First-principles data

Within r2SCAN, hexagonal Ag1 Ga3 Y2 [P6<sub>3</sub>/mmc, hexagonal] is found to have an electron occupation of the 4p subshell per gallium atom of 2.3 and a centroid of the occupied Ga 4p PDOS (E<sub>F</sub> = 0) of -2.76 eV.
Within r2SCAN, orthorhombic Ni1 S1 Te1 [Pmn2<sub>1</sub>, orthorhombic] is found to have a conduction-band density-of-states effective mass of 2.6 m₀, an effective density of states for electrons at T = 300 K of 1.1e+20 cm⁻³, a separation between the lowest conduction band and the next one of the same spin of 0.05 eV, a hole eff. mass of 0.60 m₀, a valence-band density-of-states effective mass of 0.92 m₀ and an effective density of states for holes at T = 300 K of 2.2e+19 cm⁻³.
Within r2SCAN, orthorhombic B3 Mo1 Sc1 [Cmcm, orthorhombic] is found to have an abs. cross section per particle volume (small sphere in water, 400–700 nm) of 14 μm²/μm³ and an abs. cross section per particle volume (small sphere in water, 700–1350 nm) of 4.7 μm²/μm³.
Within r2SCAN, the 193Ir Mössbauer effect in tetragonal Al4 Ir1 La2 Pt3 [P-4m2, tetragonal] is found to have a δ<sub>IS</sub> (Ir, rel. to Ir metal) of 0.31 mm/s.
monoclinic Au1 Ni1 Zn1 [Cm, monoclinic] was studied in r2SCAN, where its DOS at the Fermi level equals 0.39 per eV per atom.
tetragonal Cs4 H1 I1 Te1 [I4mm, tetragonal] was studied in r²SCAN+rVV10, where its energy separation ΔE to the next valence band equals 0.00 eV.
RbKC2 [Pnma] was studied in r²SCAN shifted to the HSE06 gap, where its E<sub>onset</sub> (direct absorption, α = 1/μm) equals 5.17 eV, its theoretical E<sub>onset</sub> − E<sub>g</sub> equals 0.14 eV, its E<sub>onset</sub> (direct absorption, α = 10/μm) equals 5.89 eV, its direct absorption coefficient at 589 nm equals 0.00 per μm and its ideal solar cell efficiency for a 0.5 μm thick absorber with direct absorption only equals 0.0 %.
Within r2SCAN, monoclinic Ca3 Hf2 P6 Zr1 [C2/m, monoclinic] is found to have a shortest Hf–P distance of 2.65 Å, a shortest Zr–P distance of 2.67 Å and a shortest Ca–P distance of 2.86 Å.